PET-OMat-S+D3(BJ) (machine-learned potential) predicts that CdHgSSe [P3m1] (remark: without LO-TO splitting) has a highest zone-center phonon frequency of 246 cm-1.